formula & space group & case & functional & remark & surface energy [J/m2] \\
\hline
Ca2PtZn & Amm2 & (010) surface, 8.5 Å film & DFT-PBEsol & doubtful: it includes the strain energy of another functional's geometry & 0.78 \\
cristobalite-type GeO2 & P41212, #92 & (001) face, 5.5 Å thick layer & DFT-PBE & - & 1.37 \\
TiNbCN & P4/mmm & (110) surface, 8.7 Å film & DFT-PBE & doubtful: it includes the strain energy of another functional's geometry & 1.30 \\
PdNi & P-3m1 & (10-10) surface, 9.2 Å film & MACE-MPA-0 (machine-learned potential) & - & 1.45 \\